DFT results

ZnSc2S4 thiospinel, neutral Vac_Zn defect, Zn-rich chemical potentials; r²SCAN; E_form: 3.9 eV
Li2CuW2O8 (P-1), neutral Vac_O defect, O-rich chemical potentials; r²SCAN+U; E_form: 3.6 eV
wurtzite-stannite Cu2ZnSiSe4, neutral Vac_Se defect, Se-rich chemical potentials; HSE06; E_form: 2.7 eV
layered Li2MnO3 (C2/m), neutral Vac_Li defect, Li-rich chemical potentials; r²SCAN; E_form: 4.9 eV
orthorhombic ZnGeN2 (Pna21), neutral Zn vacancy, Zn-rich; r²SCAN+rVV10; E_form: 5.5 eV
GdFe2Si2 (I4/mmm), neutral Vac_Fe defect, Fe-rich chemical potentials; r²SCAN; E_form: 1.8 eV
Ti6SiN4 (Cmcm), neutral Vac_N defect, N-rich chemical potentials; r²SCAN; E_form: 3.3 eV
IrCuAl2 (Cmme), neutral Vac_Cu defect, Cu-rich chemical potentials; r²SCAN; E_form: 0.5 eV